DFT results

According to PET-OMat-S (machine-learned potential), Zr₃MoAl₂N₂ (P3m1, trigonal) has a ΔEf of -0.91 eV/atom.